crystal	case	theory	remark	lowest principal elastic dipole moment at charge +1 and E_F = E_v (positive sign: defect expands the lattice) [eV]	intermediate principal double-force moment of the defect (elastic dipole, positive = expansive), charge +1, Fermi level at the top of the valence band [eV]	largest principal elastic dipole component, q = +1, Fermi level referenced to and set at the VBM (positive sign for lattice dilation) [eV]
4H-carborundum	O–H defect pair (O_C–H_i), lowest formation energy configuration for each q	DD-r2SCAN	not checked against measurements	-4.0	0.0	18.7